First-principles data

According to PBEsol, tetragonal SrGeTi2O6 (space group P4mm, No. 99) has a lowest optical phonon frequency at Γ (imaginary shown as negative) of 64.16 cm^-1, a mean electronic dielectric constant ε∞ of 5.424, a polarization-averaged long-wavelength refractive index of 2.329 and an optical birefringence (extraordinary minus ordinary) of -0.110.